At the GGA-PBEsol level, W2CoAg4Cu (P4/mmm) shows a DOS near E<sub>F</sub> (about ±0.2 eV) of 1.158 states/eV per atom. At the TPSS level, Ag2CuSiSe4 (I-42m) shows a DOS near E<sub>F</sub> (about ±0.2 eV) of 0.655 states/eV per atom. According to rVV10, C<sub>4</sub>H<sub>8</sub>N<sub>2</sub>O<sub>2</sub>Se (No. 2) (under biaxial strain of -0.5% in the (010) plane) (remark: doubtful) has a harmonic mean of the directional hole effective masses of 3.202 m₀. According to GGA-PBEsol, Y<sub>2</sub>AuMg (No. 225) has a bulk elastic modulus of 68 GPa. At the vdW-DF2 level, Ta<sub>6</sub>FeAl<sub>2</sub> (No. 189) shows a DOS near E<sub>F</sub> (about ±0.2 eV) of 0.668 states/eV per atom. According to HSE06 hybrid DFT, V<sub>4</sub>Fe<sub>2</sub>NiPtSn<sub>4</sub> (No. 82) has an atomic volume of 16.5 Å^3/atom. According to mTASK, C<sub>4</sub>H<sub>12</sub>CuN<sub>2</sub>O<sub>4</sub> (No. 14) (external pressure of 1 GPa) (remark: doubtful: the run may have ended in a false, metastable or unconverged electronic or spin state) has a harmonic mean of the directional hole effective masses of 5.557 m₀ and a largest atomic spin magnetic moment of 0.636 μB. At the r2SCAN meta-GGA level, In<sub>3</sub>Ga<sub>2</sub>As<sub>2</sub>Sb<sub>3</sub> (No. 5) shows a ρ of 5.559 g cm⁻³, a mean distance to the closest neighbouring atom of 2.580 Å, an a-axis length of 13.86 Å, a cell length b of 6.216 Å, a c of 9.766 Å and an angle between the a and c axes of the conventional cell of 134.8 °. At the PET-OMAD-S (machine-learned potential) level, Tl2GeSe3 (P-1) shows an atomic volume of 28.2 Å^3/atom. According to DFT-LDA, TiS<sub>2</sub> (No. 166) has a DOS near E<sub>F</sub> (about ±0.2 eV) of 0.159 states/eV per atom and an average v<sub>F</sub> of 2.808 10⁵ m/s. According to PET-OMat-S+D3(BJ) (machine-learned potential), CsKTeF<sub>6</sub> (No. 149) (applied [0001]–[11-20] shear of +3.6%) has an energy relative to the unstrained structure of 0.577 meV per atom and a shear stress τ of 0.223 GPa. At the r2SCAN meta-GGA level, Ag6 Al6 Mo1 Ti2 W1 (#69) (under uniaxial strain of +1.2% in the [010] direction) (remark: doubtful: it relaxed to a cell whose proportions differ from the given one's by over 8%) shows a calculated E<sub>g</sub> of 0.00 eV.